Simulation summary

tetragonal Y₅Ga₂Pb₁₃ [P4/mmm] by r2SCAN → bulk modulus K 55 GPa
orthorhombic beryllium diboride [Cmcm] by anisotropic Eliashberg theory in r2SCAN → anisotropic Eliashberg Tc (r2SCAN) 0.0 K
Sr5Al2Sb6 [Pbam], temperature: 300, bands: hse06, carriers: electrons, doping: 19 by strained cells' levels (r2SCAN, without spin-orbit coupling) → CBM deformation potential E_def 1.8 eV
L10 MnPd by r2SCAN → maximum atomic magnetic moment μ_max 4.13 μ_B, μ0M 0.00 T, magnitude of the spin polarisation of the Fermi-level density of states 0.00 %, E(lowest non-FM order) − E(FM) -167 meV per magnetic atom; vs measured: MnPd (CuAuI type, P4/mmm): ordered moment 4.4 μB (for Mn, 298 K, neutron diffraction)
tetragonal KAu₄Ga₆ [I4/mmm], (105)-oriented surface by r2SCAN → surface energy γ 0.61 J/m²
trigonal HgPt₂Se₃ [P3̄m1] by r2SCAN+rVV10 → bulk modulus K 71 GPa
tetragonal SiB₄O₈ [P4₃22] by DD-r2SCANH → calculated E_gap 11.23 eV
trigonal SrAl₁₃Bi₃Sb₁₀Te [P3m1] by r2SCANh → formation enthalpy -0.34 eV/atom
hexagonal RhSn [P6̄2m], spin-orbit: if heavy by the bands' velocities (r2SCAN, with PBEsol's spin-orbit correction) → unscreened plasma frequency ωp from the r²SCAN functional 5.29 eV
orthorhombic BaRu₃O₆ [Cmcm] by r2SCAN → modulus of rigidity 32 GPa, E 86 GPa
cubic Sc₈Co₇Rh [Pm3̄m], (221)-oriented surface by r2SCAN → surface energy γ 2.06 J/m²
monoclinic AgIn(SeO₄)₂ [C2/m] by r2SCAN → bulk modulus K 40 GPa